[r2SCAN] HgZn3STe3 (Amm2), (010) surface, 17.0 Å film: theoretical Eg = 0.55 eV
[PBEsol] Ca2Pd3Sb (P63/mmc): theoretical Eg = 0.00 eV